First-principles data

an independent-particle absorption spectrum (r2SCAN, shifted to HSE06's gap) run on BaP8 (space group P-1, #2), gap: HSE06, wavelength: 589, thickness: 500 finished: theoretical blueshift of the optical absorption onset from the electronic band gap = 0.54 eV, difference in optical absorption threshold between polarizations = 0.16 eV, α(589 nm) = 25.05 per μm, theoretical maximum solar cell efficiency for a film 500 nm thick = 13.0 %, n(589 nm) = 3.56, birefringence (λ = 589 nm) = 0.549
an independent-particle absorption spectrum (r2SCAN+rVV10, shifted to G0W0's gap) run on NaNbTe2 (space group P-6m2, #187) finished: theoretical blueshift of the optical absorption onset from the electronic band gap = 0.48 eV
an independent-particle absorption spectrum (r2SCAN, shifted to G0W0's gap) run on wurtzite zinc monoxide, gap: G0W0, wavelength: 589, thickness: 500 finished: theoretical blueshift of the optical absorption onset from the electronic band gap = 0.01 eV, birefringence (λ = 589 nm) = 0.008 [measured: size of the birefringence = 0.016 (hexagonal, at 589 nm)]
an independent-particle absorption spectrum (r2SCAN+rVV10, shifted to G0W0's gap) run on RbSn2F5 (space group Imm2, #44), gap: G0W0, wavelength: 240, thickness: 500 finished: theoretical blueshift of the optical absorption onset from the electronic band gap = 0.06 eV, difference in optical absorption threshold between polarizations = 0.06 eV
an independent-particle absorption spectrum (r2SCAN, shifted to HSE06's gap) run on B3AsSe6 (space group Pa-3), gap: HSE06, wavelength: 589, thickness: 500 finished: theoretical blueshift of the optical absorption onset from the electronic band gap = 0.18 eV, n(589 nm) = 2.34, birefringence (λ = 589 nm) = 0.000
an independent-particle absorption spectrum (r2SCAN, shifted to G0W0's gap) run on ScSBr (space group Pmmn, #59), gap: G0W0, wavelength: 589, thickness: 500 finished: theoretical blueshift of the optical absorption onset from the electronic band gap = 0.20 eV, n(589 nm) = 2.21, birefringence (λ = 589 nm) = 0.164
an independent-particle absorption spectrum (r2SCAN+rVV10, shifted to G0W0's gap) run on CsGeBr2Cl (space group Cmcm, #63), gap: G0W0, wavelength: 589, thickness: 500 finished: theoretical blueshift of the optical absorption onset from the electronic band gap = 0.21 eV, n(589 nm) = 2.09, birefringence (λ = 589 nm) = 0.084
an independent-particle absorption spectrum (r2SCAN+rVV10, shifted to HSE06's gap) run on BiInSe2I (space group R3m), gap: HSE06, wavelength: 589, thickness: 500 finished: theoretical blueshift of the optical absorption onset from the electronic band gap = 0.06 eV, difference in optical absorption threshold between polarizations = 0.54 eV, α(589 nm) = 3.04 per μm, theoretical maximum solar cell efficiency for a film 500 nm thick = 29.0 %, n(589 nm) = 3.56, birefringence (λ = 589 nm) = 0.221
an independent-particle absorption spectrum (PBE, shifted to HSE06's gap) run on KICl2 (potassium iododichloride) (space group R-3m, #166), gap: HSE06, wavelength: 589, thickness: 500 finished: theoretical blueshift of the optical absorption onset from the electronic band gap = 0.72 eV, α(589 nm) = 0.00 per μm, theoretical maximum solar cell efficiency for a film 500 nm thick = 1.4 %
an independent-particle absorption spectrum (r2SCAN, shifted to r2SCAN+rVV10's gap) run on NaLaSn2S4 (space group I-4m2, #119), gap: own, wavelength: 589, thickness: 500 finished: theoretical blueshift of the optical absorption onset from the electronic band gap = 0.15 eV, difference in optical absorption threshold between polarizations = 1.05 eV, α(589 nm) = 28.83 per μm, theoretical maximum solar cell efficiency for a film 500 nm thick = 8.7 %, n(589 nm) = 3.73, birefringence (λ = 589 nm) = 0.396
an independent-particle absorption spectrum (r2SCAN, shifted to HSE06's gap) run on KHg2InO4 (space group C2/m), gap: HSE06, wavelength: 589, thickness: 500 finished: theoretical blueshift of the optical absorption onset from the electronic band gap = 0.66 eV, n(589 nm) = 2.07, birefringence (λ = 589 nm) = 0.404
r2SCAN run on Li2MgGeS4 (space group P-42m, #111), gap: own, wavelength: 589, thickness: 500 finished: theoretical blueshift of the optical absorption onset from the electronic band gap = 0.62 eV, theoretical Kane energy at the minimum direct band gap = 0.00 eV, difference in optical absorption threshold between polarizations = 0.16 eV, α(589 nm) = 0.00 per μm, theoretical maximum solar cell efficiency for a film 500 nm thick = 0.0 %, n(589 nm) = 1.95